| formula | symmetry | theory | width of the hyperbolic range of photon energy [eV] | chroma C* | lightness L* | redness a* | yellowness b* | least plasma energy over polarisations [eV] |
|---|---|---|---|---|---|---|---|---|
| PaMn2 | P63/mmc, no. 194 | r2SCAN | 0.00 | 5 | 83 | 1 | 4 | 2.29 |